Calculated properties

Compound & Case & Theory & Remark & Si 2p core-level shift relative to the same atom in the defect-free structure [eV] \\
\hline
SiO$_{2}$/Si(111) (model 2) & Si atom (bonded to 3 O at 1.61 to 1.63 Å and 1 Si at 2.34 Å; 4.0 Å from the defect's centre; 0.6 Å into the amorphous SiO2 from the interface) at a Si dangling bond (backed by three O) (charge 0; spin moment 1 μB; 1.2 Å into the amorphous SiO2 from the interface) in a stack & PBEsol ΔSCF on HSE06 geometries & atoms' shifts narrowly missed their lab check; one small model of the interface; the mean of any spin-split line; the frozen core made Si's shifts 12% too large in test molecules & 0.01 \\
SiO$_{2}$/4H-SiC structure with polar interfaces & Si atom (bonded to 3 O at 1.64 Å and 1 Si at 2.41 Å; 1.4 Å from the defect's centre; 2.6 Å into the amorphous SiO2 from the interface at the Si face (0001) of 4H-SiC) at an O vacancy (charge +2; 2.7 Å into the amorphous SiO2 from the interface at the Si face (0001) of 4H-SiC) in a stack & r²SCAN ΔSCF on HSE06 geometries & atoms' shifts narrowly missed their lab check; one small model of the interface; the frozen core made Si's shifts 12% too large in test molecules; not converged with the cell's size & -0.26 \\
fully strained Si$_{0.5}$Ge$_{0.5}$ epilayer on (001)-oriented silicon & Si atom (bonded to 3 Si at 2.35 to 2.42 Å; 3.5 Å from the defect's centre; 3.4 Å into the Si from the interface) at a Si vacancy (charge -2; 3.4 Å into the Si from the interface) in a stack & HSE06 ΔSCF & atoms' shifts narrowly missed their lab check; one small model of the interface; the frozen core made Si's shifts 12% too large in test molecules & -0.91 \\
Si$_{0.75}$Ge$_{0.25}$(001) channel strained to Si with HfO$_{2}$/SiO$_{2}$ as gate dielectric & Si atom (bonded to 3 Si at 2.36 to 2.39 Å and 1 Ge at 2.48 Å; 3.7 Å from the defect's centre; 7.4 Å into the Si0.75Ge0.25 from the Si0.75Ge0.25/SiO2 interface at the channel's upper face) at a Si vacancy (charge -1; spin moment 1 μB; 7.3 Å into the Si0.75Ge0.25 from the Si0.75Ge0.25/SiO2 interface at the channel's upper face) in a stack & HSE06 ΔSCF & atoms' shifts narrowly missed their lab check; one small model of the interface; the alloy is an ordered stand-in; the mean of any spin-split line; the frozen core made Si's shifts 12% too large in test molecules & -0.40 \\